First-principles data

compound & symmetry & system & method & remark & result \\
\hline
barium tin oxide Ba$_{3}$Sn$_{2}$O$_{7}$ & Cmmm & +2% biaxial strain in the (001) plane, other dimensions held & DFT (r2SCAN) & - & average nearest-neighbor distance 2.256 Å; minimum distance from Ba to its nearest neighbors 2.806 Å; longest center-to-vertex distance in the Ba coordination polyhedron 2.960 Å \\
hafnium titanium sulfide HfTi$_{2}$S$_{6}$ & R-3 & on the lattice of HfZr2S6 & r2SCAN+D3(BJ) & doubtful & average nearest-neighbor distance 2.435 Å \\
Sb2CrO2Te3 & I4/mmm & on the lattice of Sb2CrO2Se3 & DFT (r2SCAN) & - & average nearest-neighbor distance 2.378 Å; d$_{avg}$ (Te site to first-shell neighbours) 2.586 Å \\
CaScSeTe & R3m & on the lattice of CaYTeSe & DFT (r2SCAN) & - & average nearest-neighbor distance 2.938 Å; ⟨d⟩ from the Sc site to its 6 NNs 2.944 Å \\
B20 PtAl & P213 & +3.6% uniaxial strain along [111], other dimensions held & DFT (r2SCAN) & - & average nearest-neighbor distance 2.617 Å; minimum distance from Pt to its nearest neighbors 2.612 Å; longest center-to-vertex distance in the Pt coordination polyhedron 2.721 Å \\
W-Mo compound WMo$_{2}$ & Fd-3m & - & DFT (r2SCAN) & - & average nearest-neighbor distance 2.725 Å; lattice parameter a 7.288 Å; ⟨d⟩ from the Mo site to its 6 NNs 2.577 Å \\
hafnium aluminum nitride Hf$_{2}$AlN & P6$_{3}$/mmc & on the lattice of Ti2AlN & DFT (r2SCAN) & - & average nearest-neighbor distance 2.289 Å; ⟨d⟩ from the Hf site to its 3 NNs 2.139 Å \\
ordered InP$_{0.5}$As$_{0.5}$ & P3m1 & on the lattice of In2PSb & DFT (r2SCAN) & - & average nearest-neighbor distance 2.685 Å; ⟨d⟩ from the As site to its 4 NNs 2.725 Å \\
gallium(II) sulfide & R-3m & +3.38% shear strain between [1-100] and [0001] & r2SCAN+D3(BJ) & - & average nearest-neighbor distance 2.328 Å; minimum distance from S to its nearest neighbors 2.328 Å; longest center-to-vertex distance in the S coordination polyhedron 2.329 Å \\
titanium tantalum palladium silicide TiTaPd$_{2}$Si$_{2}$ & Amm2 & on the lattice of TiTaNi2Si2 & DFT (r2SCAN) & - & average nearest-neighbor distance 2.510 Å; d$_{avg}$ (Pd site to first-shell neighbours) 2.617 Å \\
NaGaH & R-3m & - & DFT (r2SCAN) & doubtful & average nearest-neighbor distance 1.908 Å \\
ordered BiTeSe$_{0.5}$S$_{0.5}$ & P-1 & on the lattice of Sb2Te2SeS & DFT (PBEsol) & - & average nearest-neighbor distance 2.693 Å; d$_{avg}$ (Bi site to first-shell neighbours) 2.959 Å \\
Ni-Ag-In compound NiAg$_{2}$In & I4/mmm & on the lattice of AuAg2In & DFT (r2SCAN) & - & average nearest-neighbor distance 2.906 Å; ⟨d⟩ from the Ni site to its 12 NNs 2.963 Å \\
CHfNV & P-6m2 & on the lattice of HfNbCN & DFT (r2SCAN) & - & average nearest-neighbor distance 2.213 Å; ⟨d⟩ from the V site to its 6 NNs 2.191 Å \\
Ag$_{2}$Cu$_{2}$LaLuZn$_{6}$ & Imm2 & +1.6% biaxial strain in the (010) plane, other dimensions held & DFT (r2SCAN) & - & average nearest-neighbor distance 2.669 Å; minimum distance from Lu to its nearest neighbors 2.974 Å; longest center-to-vertex distance in the Lu coordination polyhedron 3.044 Å \\
Mn-Cu compound MnCu & P4/mmm & on the lattice of MnPd & DFT (r2SCAN) & - & average nearest-neighbor distance 2.710 Å; ⟨d⟩ from the Cu site to its 12 NNs 2.771 Å \\
beta-germanium nitride & P6$_{3}$/m & +1.2% shear strain between [1-100] and [11-20] & DFT (r2SCAN) & - & average nearest-neighbor distance 1.834 Å; minimum distance from Ge to its nearest neighbors 1.831 Å; longest center-to-vertex distance in the Ge coordination polyhedron 1.846 Å \\
wurtzite ZnTe & P63mc & +1.5% uniaxial strain along [11-20], other dimensions held & DFT (r2SCAN) & - & average nearest-neighbor distance 2.655 Å; minimum distance from Zn to its nearest neighbors 2.655 Å; longest center-to-vertex distance in the Zn coordination polyhedron 2.664 Å \\
Ti-Nb-Mn compound TiNb$_{2}$Mn$_{3}$ & P4/mmm & +1% uniaxial strain along [100], other dimensions held & DFT (r2SCAN) & - & average nearest-neighbor distance 2.622 Å; minimum distance from Mn to its nearest neighbors 2.615 Å; longest center-to-vertex distance in the Mn coordination polyhedron 2.648 Å \\
VPt & Pm-3m & on the lattice of VRu & DFT (r2SCAN) & - & average nearest-neighbor distance 2.586 Å; ⟨d⟩ from the Pt site to its 8 NNs 2.586 Å \\
magnesium zinc oxide Mg$_{2}$ZnO$_{3}$ & Immm & +1.2% shear strain between [010] and [100] & DFT (r2SCAN) & - & average nearest-neighbor distance 2.096 Å; minimum distance from O to its nearest neighbors 2.089 Å; longest center-to-vertex distance in the O coordination polyhedron 2.141 Å \\
magnesium silicon nitride & P3m1 & on the lattice of MgGeN2 & DFT (r2SCAN) & - & average nearest-neighbor distance 1.820 Å; d$_{avg}$ (Si site to first-shell neighbours) 1.653 Å \\
Sc2SnSiO7 & Cm & on the lattice of Sc2SnGeO7 & DFT (r2SCAN) & - & average nearest-neighbor distance 1.831 Å; ⟨d⟩ from the Si site to its 4 NNs 1.649 Å \\
gold aluminum sulfide AuAlS$_{2}$ & I4/mcm & on the lattice of InAlS2 & DFT (r2SCAN) & - & average nearest-neighbor distance 2.445 Å; ⟨d⟩ from the Au site to its 6 NNs 2.961 Å \\